{"compound": "Ga3BN3P", "space_group": "P3m1", "method": "HSE06", "theoretical max. energy gap near EF [eV]": 1.376, "theoretical energy gap between occupied and unoccupied states [eV]": 1.376}
{"compound": "SnZnCrSe4", "space_group": "Imma", "method": "r2SCAN+rVV10", "D(E) averaged from about 0.4 eV below to about 0.4 eV above EF [states/eV per atom]": 0.332, "near-EF spin polarization [%]": 29.69, "max. atomic spin moment ms [Bohr magnetons]": 3.184}
{"compound": "AuGa", "system": "(10-10) film, about 10 Å thick, with In for the outermost Ga", "method": "PBEsol", "theoretical VBM–CBM gap [eV]": 0.00}
{"compound": "LaPdSi", "space_group": "P213", "method": "optB88-vdW", "remark": "doubtful: it includes the strain energy of another functional's geometry", "heat of formation [eV/atom]": -0.90}
{"compound": "V3Mo3Si2", "space_group": "R32", "system": "(10-10) face, 3.9 Å film", "method": "r2SCAN", "WF [eV]": 4.16}
{"compound": "V2Pt", "space_group": "Fmmm", "system": "(001) face, 17.6 Å film", "method": "PBEsol", "WF [eV]": 4.94}
{"compound": "TaPd", "space_group": "P4/nmm", "method": "rVV10", "D(E) averaged from about 0.2 eV below to about 0.2 eV above EF [states/eV per atom]": 0.571, "avg. Fermi velocity vF [10⁵ m/s]": 4.678}
{"compound": "Sc2HfB6", "space_group": "P6/mmm", "method": "HSE12", "theoretical VBM–CBM gap [eV]": 0.00}
{"compound": "BaLaNiRuO6", "space_group": "I-4", "method": "r2SCAN+rVV10", "mean atomic volume [Å³/atom]": 12.4}
{"compound": "Y2MnS4", "space_group": "I4_1/amd", "system": "Zr-for-Y substitution, 1 in 8", "method": "PBEsol+DMFT", "largest lasting magnetic moment of any d shell in the paramagnetic regime [Bohr magnetons]": 4.779, "max. instantaneous d moment [Bohr magnetons]": 4.803}
{"compound": "AgZn4In", "space_group": "F-43m", "system": "Cd-for-Zn substitution, 1 in 16", "method": "r2SCAN", "remark": "doubtful", "ΔE_sub [eV]": 0.04}
{"compound": "TiCoGe2", "space_group": "P4/nmm", "system": "(100) face, 7.4 Å film", "method": "r2SCAN+rVV10", "D(E) averaged from about 0.2 eV below to about 0.2 eV above EF [states/eV per atom]": 0.567}